DFT results

Task: estimate the r2SCAN result for orthorhombic Cu$_{2}$ZnGeTe$_{2}$S$_{2}$ in Fmm2 (remark: may be too low, without LO-TO splitting).
Answer: maximum phonon frequency 314 cm-1

Q: What does r2SCAN+rVV10 give for C4H4O4 in Pc?
A: The maximum phonon frequency is 3172 cm-1, the maximum ω$_{LO}$(Γ) is 3172 cm-1, the mean vibrational frequency is 1020 cm-1, the T$_{D}$ derived from the average phonon frequency is 1958 K, the maximum phonon gap is 788 cm-1 and the phonon zero-point energy E$_{ZP}$ is 189.8 meV per atom.

Q: What does r2SCAN give for Ag3Sb4F24 in I-43d (remark: has imaginary modes; may be too low, without LO-TO splitting)?
A: The maximum phonon frequency is 655 cm-1.

Q: What does r2SCAN+U give for quadruple perovskite TmCu3Fe4O12 in Im-3?
A: The maximum phonon frequency is 647 cm-1, the mean vibrational frequency is 361 cm-1, the T$_{D}$ derived from the average phonon frequency is 692 K, the maximum phonon gap is 21 cm-1, the phonon zero-point energy E$_{ZP}$ is 67.1 meV per atom and the specific heat at constant volume at 298 K is 0.490 kJ/(kg K).

Q: What does r2SCAN give for monoclinic Gd$_{5}$As$_{2}$O$_{10}$I in C2/m?
A: The maximum phonon frequency is 790 cm-1, the maximum ω$_{LO}$(Γ) is 790 cm-1, the mean vibrational frequency is 288 cm-1, the T$_{D}$ derived from the average phonon frequency is 553 K, the maximum phonon gap is 54 cm-1 and the phonon zero-point energy E$_{ZP}$ is 53.6 meV per atom.

Q: What does r2SCAN give for rhombohedral Ca$_{3}$PtO$_{6}$ in R$\bar{3}$ (remark: may be too low, without LO-TO splitting)?
A: The maximum phonon frequency is 674 cm-1.

Q: What does r2SCAN+U give for monoclinic Ca$_{2}$MnTa$_{2}$O$_{8}$ in C2/c?
A: The maximum phonon frequency is 816 cm-1, the maximum ω$_{LO}$(Γ) is 816 cm-1, the mean vibrational frequency is 345 cm-1, the T$_{D}$ derived from the average phonon frequency is 662 K, the maximum phonon gap is 0 cm-1 and the phonon zero-point energy E$_{ZP}$ is 64.2 meV per atom.

Q: What does r2SCAN give for tetragonal ZnBeSi$_{2}$N$_{4}$ in I$\bar{4}$?
A: The maximum phonon frequency is 1045 cm-1, the maximum ω$_{LO}$(Γ) is 1045 cm-1, the mean vibrational frequency is 558 cm-1, the T$_{D}$ derived from the average phonon frequency is 1071 K, the maximum phonon gap is 35 cm-1 and the phonon zero-point energy E$_{ZP}$ is 103.9 meV per atom.

Task: estimate the r2SCAN result for SrPd3O4 in Pm-3n (remark: may be too low, without LO-TO splitting).
Answer: maximum phonon frequency 542 cm-1

Q: What does r2SCAN+rVV10 give for monoclinic AgBiO$_{2}$ in P2$_{1}$/m?
A: The maximum phonon frequency is 627 cm-1, the maximum ω$_{LO}$(Γ) is 627 cm-1, the mean vibrational frequency is 243 cm-1, the T$_{D}$ derived from the average phonon frequency is 465 K, the maximum phonon gap is 62 cm-1 and the phonon zero-point energy E$_{ZP}$ is 45.1 meV per atom.

Task: estimate the r2SCAN result for K4P2O6·4H2O in Cc.
Answer: maximum phonon frequency 3436 cm-1, maximum ω$_{LO}$(Γ) 3436 cm-1, mean vibrational frequency 807 cm-1, T$_{D}$ derived from the average phonon frequency 1548 K, maximum phonon gap 1358 cm-1 and phonon zero-point energy E$_{ZP}$ 150.0 meV per atom

Task: estimate the r2SCAN+U result for Ba2VO4 in P21/c.
Answer: maximum phonon frequency 788 cm-1, maximum ω$_{LO}$(Γ) 788 cm-1, mean vibrational frequency 276 cm-1, T$_{D}$ derived from the average phonon frequency 529 K, maximum phonon gap 215 cm-1 and phonon zero-point energy E$_{ZP}$ 51.3 meV per atom

Task: estimate the r2SCAN result for orthorhombic Na$_{2}$BaAl$_{4}$Si$_{4}$O$_{16}$ in Iba2.
Answer: maximum phonon frequency 1126 cm-1, maximum ω$_{LO}$(Γ) 1126 cm-1, mean vibrational frequency 479 cm-1, T$_{D}$ derived from the average phonon frequency 919 K, maximum phonon gap 150 cm-1 and phonon zero-point energy E$_{ZP}$ 89.1 meV per atom

Task: estimate the r2SCAN+U result for MnGe2F6 in P21/c.
Answer: maximum phonon frequency 576 cm-1, maximum ω$_{LO}$(Γ) 576 cm-1, mean vibrational frequency 236 cm-1, T$_{D}$ derived from the average phonon frequency 453 K, maximum phonon gap 30 cm-1 and phonon zero-point energy E$_{ZP}$ 43.9 meV per atom

Q: What does r2SCAN give for monoclinic Ba$_{2}$Sc$_{2}$(B$_{2}$O$_{5}$)(BO$_{3}$)$_{2}$ in C2/c?
A: The maximum phonon frequency is 1440 cm-1, the mean vibrational frequency is 506 cm-1, the T$_{D}$ derived from the average phonon frequency is 971 K, the maximum phonon gap is 99 cm-1, the phonon zero-point energy E$_{ZP}$ is 94.1 meV per atom and the specific heat at constant volume at 298 K is 0.527 kJ/(kg K).

Q: What does r2SCAN give for CrGa4 in Im-3m (remark: may be too low, without LO-TO splitting)?
A: The maximum phonon frequency is 384 cm-1.

Q: What does r2SCAN give for rhombohedral LiSr$_{3}$TaO$_{6}$ in R$\bar{3}$c?
A: The maximum phonon frequency is 754 cm-1, the mean vibrational frequency is 283 cm-1, the T$_{D}$ derived from the average phonon frequency is 543 K, the maximum phonon gap is 70 cm-1, the phonon zero-point energy E$_{ZP}$ is 52.6 meV per atom and the specific heat at constant volume at 298 K is 0.418 kJ/(kg K).

Task: estimate the r2SCAN+rVV10 result for tetragonal AgIn$_{3}$P$_{2}$Se$_{2}$ in P$\bar{4}$m2.
Answer: maximum phonon frequency 345 cm-1, maximum ω$_{LO}$(Γ) 335 cm-1, mean vibrational frequency 165 cm-1, T$_{D}$ derived from the average phonon frequency 316 K, maximum phonon gap 88 cm-1 and phonon zero-point energy E$_{ZP}$ 30.7 meV per atom

Q: What does r2SCAN give for cerussite (PbCO$_{3}$) in Pnma?
A: The maximum phonon frequency is 1508 cm-1, the maximum ω$_{LO}$(Γ) is 1508 cm-1, the mean vibrational frequency is 486 cm-1, the T$_{D}$ derived from the average phonon frequency is 932 K, the maximum phonon gap is 409 cm-1 and the phonon zero-point energy E$_{ZP}$ is 90.4 meV per atom.

Task: estimate the r2SCAN+U result for NiGe(BO3)2 in R-3.
Answer: maximum phonon frequency 1407 cm-1, maximum ω$_{LO}$(Γ) 1407 cm-1, mean vibrational frequency 570 cm-1, T$_{D}$ derived from the average phonon frequency 1094 K, maximum phonon gap 272 cm-1 and phonon zero-point energy E$_{ZP}$ 106.1 meV per atom

Q: What does r2SCAN give for CuGaS2 in Pmn21 (remark: may be too low, without LO-TO splitting)?
A: The maximum phonon frequency is 418 cm-1.

Task: estimate the r2SCAN result for trigonal AgAlS$_{2}$ in P3m1.
Answer: maximum phonon frequency 482 cm-1 and maximum ω$_{LO}$(Γ) 482 cm-1

Task: estimate the r2SCAN+rVV10 result for rhombohedral ordered In$_{0.2}$Ga$_{0.8}$Sb in R3m (remark: may be too low, without LO-TO splitting).
Answer: maximum phonon frequency 230 cm-1

Q: What does r2SCAN+U+rVV10 give for trigonal WO$_{3}$N$_{2}$H$_{4}$ in P3$_{2}$21 (remark: has imaginary modes)?
A: The maximum phonon frequency is 3397 cm-1 and the maximum ω$_{LO}$(Γ) is 3397 cm-1.

Q: What does r2SCAN give for beta-PbF$_{2}$?
A: The maximum phonon frequency is 331 cm-1, the maximum ω$_{LO}$(Γ) is 327 cm-1, the mean vibrational frequency is 150 cm-1, the T$_{D}$ derived from the average phonon frequency is 289 K, the maximum phonon gap is 48 cm-1 and the phonon zero-point energy E$_{ZP}$ is 28.0 meV per atom.
Experimentally, it has a zone-centre LO phonon of 338 cm⁻¹ (fluorite, 298 K) and a Debye temperature of 218 K (β).

Q: What does r2SCAN give for Cs3PuO4(OH)2·3H2O in C2/c?
A: The maximum phonon frequency is 3719 cm-1, the maximum ω$_{LO}$(Γ) is 3719 cm-1, the mean vibrational frequency is 802 cm-1, the T$_{D}$ derived from the average phonon frequency is 1538 K, the maximum phonon gap is 1242 cm-1 and the phonon zero-point energy E$_{ZP}$ is 149.1 meV per atom.

Task: estimate the r2SCAN result for zircon-type BiVO$_{4}$.
Answer: maximum phonon frequency 930 cm-1, maximum ω$_{LO}$(Γ) 929 cm-1, mean vibrational frequency 342 cm-1, T$_{D}$ derived from the average phonon frequency 655 K, maximum phonon gap 279 cm-1 and phonon zero-point energy E$_{ZP}$ 63.5 meV per atom

Task: estimate the r2SCAN result for monoclinic Gd$_{2}$ZnO$_{4}$ in C2/m.
Answer: maximum phonon frequency 726 cm-1, maximum ω$_{LO}$(Γ) 726 cm-1, mean vibrational frequency 291 cm-1, T$_{D}$ derived from the average phonon frequency 557 K, maximum phonon gap 18 cm-1 and phonon zero-point energy E$_{ZP}$ 54.0 meV per atom

Task: estimate the r2SCAN result for monoclinic KCu$_{2}$(SO$_{4}$)$_{2}$(OH)$_{2}$ in C2/m.
Answer: maximum phonon frequency 3636 cm-1, maximum ω$_{LO}$(Γ) 3636 cm-1, mean vibrational frequency 603 cm-1, T$_{D}$ derived from the average phonon frequency 1156 K, maximum phonon gap 2366 cm-1 and phonon zero-point energy E$_{ZP}$ 112.1 meV per atom

Task: estimate the r2SCAN result for Gd3CCl3 in I4132 (remark: may be too low, without LO-TO splitting).
Answer: maximum phonon frequency 405 cm-1

Q: What does r2SCAN give for tetragonal Ta$_{4}$N$_{5}$ in I4/m?
A: The maximum phonon frequency is 718 cm-1, the mean vibrational frequency is 369 cm-1, the T$_{D}$ derived from the average phonon frequency is 708 K, the maximum phonon gap is 130 cm-1, the phonon zero-point energy E$_{ZP}$ is 68.7 meV per atom and the specific heat at constant volume at 298 K is 0.210 kJ/(kg K).

Q: What does r2SCAN give for orthorhombic Dy$_{2}$SnS$_{5}$ in Pbam?
A: The maximum phonon frequency is 351 cm-1, the maximum ω$_{LO}$(Γ) is 351 cm-1, the mean vibrational frequency is 195 cm-1, the T$_{D}$ derived from the average phonon frequency is 374 K, the maximum phonon gap is 0 cm-1 and the phonon zero-point energy E$_{ZP}$ is 36.2 meV per atom.